Q: What does DFT-PBEsol give for Sn substituting for Zn in MgCdZn2O4 [Amm2] (1 in 8)?
A: The calculated widest gap in the density of states around E_F is 1.118 eV and the calculated gap between the highest occupied and lowest unoccupied levels is 1.118 eV.

Q: What does TM give for a (100) slab of Cd5HgTe6 [C2, no. 5] (film thickness 20.7 Å)?
A: The EA is 4.16 eV.

Q: What does r²SCAN+SOC give for a (010) slab of Cd2ZnS2Te [Cm, no. 8] (film thickness 4.1 Å)?
A: The calculated bandgap energy is 2.65 eV.

Task: estimate the DFT-HSE06 result for a (11-20) slab of YbAl2Si2 [P-3m1, no. 164] (film thickness 12.4 Å).
Answer: workfunction 3.84 eV

Task: estimate the DFT-r2SCAN result for the point defect Ti_Hf (site 2 of 3) in Hf6C5 [R-3m, no. 166] (1 out of 18).
Answer: density of states within about 0.4 eV of the Fermi energy 0.371 states/eV per atom

Task: estimate the DFT-r2SCAN result for a (100) slab of Ta8Pd [I4/mmm, no. 139] (film thickness 19.3 Å).
Answer: E_surf 3.33 J/m²

Task: estimate the sX-LDA result for a sheet of ytterbium oxybromide [P4/nmm, no. 129] (layer count 3).
Answer: cleavage energy 0.11 J/m²

Q: What does HISS give for a (001) slab of Ti3SiC [Pnma, no. 62] (film thickness 17.6 Å)?
A: The density of states within about 0.2 eV of the Fermi energy is 0.457 states/eV per atom.

Q: What does rev-vdW-DF2 give for the neutral point defect H_i in ordered Ge0.375Si0.625 [P-4m2, no. 115] (32-atom supercell) (remark: doubtful)?
A: The total spin magnetic moment of the cell is 0.255 Bohr magnetons and the maximum atom-resolved spin moment is 0.037 Bohr magnetons.

Task: estimate the r²SCAN+SOC result for Y2Sb [P4/nmm, no. 129] (remark: doubtful: it includes the strain energy of another functional's geometry).
Answer: formation energy per atom -0.99 eV/atom

Task: estimate the DFT-PBEsol result for a (100) slab of strontium molybdate [Cmcm, no. 63] (film thickness 7.6 Å).
Answer: calculated direct band gap 4.220 eV

Q: What does PET-MAD-S 1.6 (machine-learned potential) give for ZrCuAl [P-6m2]?
A: The bulk modulus B is 106 GPa.

Task: estimate the DFT-PBEsol result for a (101) slab of Ti2Co2Pd [P4/mbm, no. 127] (film thickness 5.3 Å).
Answer: calculated bandgap energy 0.00 eV

Q: What does DFT-HSE06 give for a (001) slab of V11Ru [Immm, no. 71] (film thickness 18.7 Å) (remark: doubtful: it includes the strain energy of another functional's geometry)?
A: The E_surf is 2.88 J/m².

Task: estimate the r²SCAN+D3(BJ) result for a (010) slab of Pd5Se [C2/m, no. 12] (film thickness 4.3 Å).
Answer: E_surf 1.44 J/m²

Task: estimate the DFT (LDA) result for a (11-20) slab of V4ZnGeC2 [P-6m2, no. 187] (film thickness 7.3 Å).
Answer: workfunction 3.86 eV